1. boron phosphide (BP) (F4̄3m), Ga_P substitutional defect at a 30° Shockley partial with P core, Burgers vector 1/6⟨112⟩, line along ⟨110⟩, glide plane (111), core structure: glide set, with its core atoms paired along the line, one defect per 12.8 Å of line: r²SCAN (remark: this method missed its lab check in Si; includes the potential of a charged line, which depends on the cell) binding energy to the dislocation (positive if they attract, Fermi level 0.15 eV above the valence band) 1.22 eV, binding energy to the dislocation (positive if they attract, Fermi level 1.15 eV above the valence band) 1.89 eV
2. GaAs (F-43m), interstitial F at the Ga core of the Lomer edge dislocation, Burgers vector 1/2⟨110⟩, line along ⟨110⟩, glide plane (001), core structure: 5/7 ring, one defect per 16.0 Å of line: dielectric-dependent r2SCAN hybrid on r2SCAN geometries (remark: the same calculation in r2SCAN missed its lab check in Si; includes the potential of a charged line, which depends on the cell; the crystal between the cell's cores is strongly sheared) binding energy to the dislocation (positive if they attract, Fermi level 47% of the way up the gap, charge +1 at the core and -1 in the bulk) 1.91 eV
3. zinc telluride (ZnTe) (F4̄3m), H interstitial at the Te-core 30° Shockley partial dislocation, Burgers vector 1/6⟨112⟩, line along ⟨110⟩, glide plane (111), lowest core structure found, one defect per 17.3 Å of line: HSE06 on r2SCAN geometries (remark: the same calculation in r2SCAN missed its lab check in Si; includes the potential of a charged line, which depends on the cell) binding energy to the dislocation (positive if they attract, charge +1) 1.46 eV, binding energy to the dislocation (positive if they attract, charge -1) 0.09 eV
4. silicon (Si) (Fd3̄m), Be substituting for Si at the interstitial-type Frank partial, Burgers vector 1/3⟨111⟩, line along ⟨110⟩, fault plane (111), core structure: 5/7 ring, with every atom fourfold, one defect per 15.4 Å of line: dielectric-dependent r2SCAN hybrid on r2SCAN geometries (remark: the same calculation in r2SCAN missed its lab check) binding energy to the dislocation (positive if they attract, Fermi level at mid-gap, charge 0 at the core and -2 in the bulk) 1.24 eV
5. aluminum arsenide (AlAs) (F4̄3m), B_Al substitutional defect at a 90° Shockley partial with Al core, Burgers vector 1/6⟨112⟩, line along ⟨110⟩, glide plane (111), core structure: glide set, with the double-period reconstruction, one defect per 16.1 Å of line: r²SCAN (remark: this method missed its lab check in Si) binding energy to the dislocation (positive if they attract, Fermi level 0.78 eV above the valence band) 0.69 eV, binding energy to the dislocation (positive if they attract, Fermi level 1.29 eV above the valence band) 0.64 eV
6. silicon carbide (SiC) (P6₃mc), C_Si at a 90° Si-core Shockley partial on the (0001) basal plane, 4H polytype, Burgers vector 1/3⟨1-100⟩, line along ⟨11-20⟩, glide plane (0001), core structure: glide set, with the double-period reconstruction, one defect per 12.3 Å of line: r²SCAN (remark: this method missed its lab check in Si) binding energy to the dislocation (positive if they attract, Fermi level 0.48 eV above the valence band) 1.67 eV, binding energy to the dislocation (positive if they attract, Fermi level 2.4 eV above the valence band) 1.44 eV
7. carbon (C) (Fd3̄m), He_i at the 90° Shockley partial, Burgers vector 1/6⟨112⟩, line along ⟨110⟩, glide plane (111), core structure: glide set, with the double-period reconstruction, one defect per 10.1 Å of line: r²SCAN (remark: this method missed its lab check in Si) binding energy to the dislocation (positive if they attract, charge 0) 2.78 eV
8. InP (F-43m), O on P's site at the P core of the 90° Shockley partial, Burgers vector 1/6⟨112⟩, line along ⟨110⟩, glide plane (111), core structure: glide set, with the double-period reconstruction, one defect per 16.7 Å of line: HSE06 on r2SCAN geometries (remark: the same calculation in r2SCAN missed its lab check in Si; includes the potential of a charged line, which depends on the cell) binding energy to the dislocation (positive if they attract, Fermi level 0.55 eV above the valence band) 0.87 eV, binding energy to the dislocation (positive if they attract, Fermi level 1.35 eV above the valence band) 2.26 eV
9. aluminum nitride (AlN) (P6₃mc), substitutional Be on the Al site at a pure-edge threading dislocation (b = a), Burgers vector 1/3⟨11-20⟩, line along [0001], glide plane (1-100), core structure: 4 ring, one defect per 10.0 Å of line: HSE06 on r2SCAN geometries (remark: the same calculation in r2SCAN missed its lab check in Si; the clean core has a lower form, which was corrected for) binding energy to the dislocation (positive if they attract, Fermi level 0.5 eV above the valence band) 2.75 eV, binding energy to the dislocation (positive if they attract, Fermi level 3.72 eV above the valence band) 1.78 eV
10. silver (Ag) (Fm3̄m), tin replacing silver at the pure edge (1/2)⟨110⟩ dislocation, Burgers vector 1/2⟨110⟩, line along ⟨112⟩, glide plane (111), one defect per 9.9 Å of line: r2SCAN on PBEsol geometries (remark: this method missed its lab check) binding energy to the dislocation (positive if they attract) 0.16 eV
11. Al (Fm-3m), S on Al's site at the 1/2⟨110⟩ 60° dislocation, Burgers vector 1/2⟨110⟩, line along ⟨110⟩, glide plane (111), one defect per 8.5 Å of line: r2SCAN on PBEsol geometries (remark: this method missed its lab check) binding energy to the dislocation (positive if they attract) 0.95 eV
12. gallium phosphide (GaP) (F4̄3m), Si substituting for Ga at the P core of the Lomer edge dislocation, Burgers vector 1/2⟨110⟩, line along ⟨110⟩, glide plane (001), core structure: 5/7 ring, one defect per 15.4 Å of line: HSE06 on r2SCAN geometries (remark: the same calculation in r2SCAN missed its lab check in Si; includes the potential of a charged line, which depends on the cell; the crystal between the cell's cores is strongly sheared) binding energy to the dislocation (positive if they attract, Fermi level 0.37 eV above the valence band) 0.30 eV, binding energy to the dislocation (positive if they attract, Fermi level 1.59 eV above the valence band) 0.30 eV
13. Pt (Fm-3m), Ta on Pt's site at the 1/2⟨110⟩ 60° dislocation, Burgers vector 1/2⟨110⟩, line along ⟨110⟩, glide plane (111), one defect per 8.3 Å of line: r2SCAN on PBEsol geometries (remark: this method missed its lab check in other metals) binding energy to the dislocation (positive if they attract) 0.08 eV
14. niobium (Nb) (Im3̄m), substitutional Si on the Nb site at the 1/2⟨111⟩ 71° mixed dislocation, Burgers vector 1/2⟨111⟩, line along ⟨111⟩, glide plane (110), one defect per 8.5 Å of line: r2SCAN on PBEsol geometries (remark: this method missed its lab check in other metals) binding energy to the dislocation (positive if they attract) 0.81 eV
15. germanium (Ge) (Fd3̄m), Te replacing Ge at a full screw dislocation, Burgers vector 1/2⟨110⟩, line along ⟨110⟩, core structure: glide set, reconstructed with a double period, one defect per 16.1 Å of line: HSE06 on r2SCAN geometries (remark: the same calculation in r2SCAN missed its lab check in Si; the clean core has a lower form, which was corrected for; an electronic state is unsure) binding energy to the dislocation (positive if they attract, Fermi level 48% of the way up the gap, charge 0 at the core and +2 in the bulk) 1.04 eV, binding energy to the dislocation (positive if they attract, charge +1) 1.11 eV
16. palladium (Pd) (Fm3̄m), substitutional V (Pd site) at the 1/2⟨110⟩ dislocation of edge character, Burgers vector 1/2⟨110⟩, line along ⟨112⟩, glide plane (111), one defect per 9.5 Å of line: GGA-PBEsol (remark: the same calculation in r2SCAN missed its lab check in other metals) binding energy to the dislocation (positive if they attract) 0.08 eV
17. ZnS (F-43m), P on S's site at the Zn core of the 30° Shockley partial, Burgers vector 1/6⟨112⟩, line along ⟨110⟩, glide plane (111), core structure: glide set, unreconstructed, one defect per 15.2 Å of line: r²SCAN (remark: this method missed its lab check in Si; includes the potential of a charged line, which depends on the cell) binding energy to the dislocation (positive if they attract, charge -1) 0.84 eV
18. GaN (P63mc), Cd on Ga's site at the threading edge (a-type) dislocation, Burgers vector 1/3⟨11-20⟩, line along [0001], glide plane (1-100), core structure: 5/7 ring, one defect per 10.4 Å of line: HSE06 on r2SCAN geometries (remark: the same calculation in r2SCAN missed its lab check in Si) binding energy to the dislocation (positive if they attract, Fermi level 1.6 eV above the valence band) 1.61 eV, binding energy to the dislocation (positive if they attract, Fermi level 2.8 eV above the valence band) 1.40 eV
19. gallium antimonide (GaSb) (F4̄3m), O_Sb substitutional defect at a 30° Shockley partial with Sb core, Burgers vector 1/6⟨112⟩, line along ⟨110⟩, glide plane (111), core structure: glide set, with its core atoms paired along the line, one defect per 17.3 Å of line: r²SCAN (remark: this method missed its lab check in Si; includes the potential of a charged line, which depends on the cell) binding energy to the dislocation (positive if they attract, charge -1) 1.44 eV
20. boron arsenide (BAs) (F4̄3m), P_B substitutional defect at a 90° Shockley partial with B core, Burgers vector 1/6⟨112⟩, line along ⟨110⟩, glide plane (111), core structure: glide set, with the double-period reconstruction, one defect per 13.5 Å of line: HSE06 on r2SCAN geometries (remark: the same calculation in r2SCAN missed its lab check in Si; includes the potential of a charged line, which depends on the cell) binding energy to the dislocation (positive if they attract, charge +2) 2.44 eV